trigonal ordered Ta0.5Nb0.5N in P3m1 was studied in PET-MAD-S 1.6 (machine-learned potential), where its G_H equals 62.36 GPa, its Young's modulus (Voigt–Reuss–Hill average) equals 172.1 GPa, its second-order elastic constant C11 equals 288.3 GPa, its second-order elastic constant C12 equals 194.2 GPa, its second-order elastic constant C13 equals 163.8 GPa and its second-order elastic constant C33 equals 618.8 GPa.

AgSrN in P42/mmc was studied in DFT-PBE, where its enthalpy of formation equals -0.24 eV per atom.

monoclinic TiTaS2Se2 in C2/m (+1.5% biaxial strain in the (100) plane) was studied in DFT (LDA), where its electronic density of states near the Fermi level (within about 0.2 eV) equals 0.448 states/eV per atom.

Ti3Bi in P63/mmc was studied in DFT-PBEsol, where its electronic density of states near the Fermi level (within about 0.2 eV) equals 1.528 states/eV per atom.